First-principles data

Within GGA-PBE, the (010) face of GeSiN2O (space group Cc, no. 9) (film thickness 8.5 Å) is found to have a VBM depth below vacuum of 6.56 eV.

Within CHGNet 0.3.0 (machine-learned potential), the (010) face of IrPtGeSi (space group P21/m, no. 11) (film thickness 5.4 Å) is found to have a surface formation energy of 0.87 J/m^2.

HfSnSO3 (space group Cm, no. 8) was studied in r²SCAN, where its avg. distance from O to its 3 NNs equals 2.114 Å and its avg. distance from S to its 3 NNs equals 2.495 Å.

Within PET-OMAD-S (machine-learned potential), BiSbSTe2 (space group Cm, no. 8) is found to have a volume of 29.7 Å³ per atom.

Within PBE+D3(BJ), W3MoTe7Se (space group Pm, no. 6) is found to have an electronic DOS in a window of about ±0.4 eV centered on the Fermi energy of 0.310 states/eV per atom.

Within GGA-PBE, a Bi atom occupying a Ge lattice site (BiGe) in YAl2Ge2 (space group P-3m1, no. 164) (site fraction 1/12) is found to have an energy of substitution of 1.23 eV.

Within PET-OMAD-S+D3(BJ) (machine-learned potential), InGaAlN3 (space group P21) is found to have a volume of 12.0 Å³ per atom.

Within PBEsol+D3, the (010) face of magnesium germanium arsenide (space group Pna21, no. 33) (film thickness 8.4 Å) is found to have an E_vac − E_CBM of 4.19 eV.

Within GGA-PBEsol, Ta3NbO10 (space group Pm, no. 6) (remark: doubtful) is found to have an electron effective mass of 1.34 m0.

A (0001) film of Mn3Sn (about 8 Å thick, with Fe for the outermost Mn) was studied in r²SCAN, where its electronic DOS in a window of about ±0.2 eV centered on the Fermi energy equals 0.987 states/eV per atom, its spin polarization near the Fermi level equals -37.79 % and its largest single-site spin moment (m_max) equals 2.787 Bohr magnetons.

The (11-20) face of HfSiC2 (space group R3m, no. 160) (film thickness 9.9 Å) was studied in WC (remark: doubtful: it includes the strain energy of another functional's geometry), where its surface formation energy equals 1.71 J/m^2.

A C atom occupying a N lattice site (CN) (site 1 of 2) in beta-silicon nitride (space group P63/m, no. 176) (site fraction 1/24) was studied in HSE06@PBE, where its calculated max. energy gap near EF equals 2.827 eV, its calculated HOMO-LUMO gap equals 2.291 eV, its total spin moment per cell equals 1 Bohr magnetons and its largest single-site spin moment (m_max) equals 0.225 Bohr magnetons. In the lab, undoped Si3N4 (amorphous) shows a band gap of 5.0 eV (stoichiometric).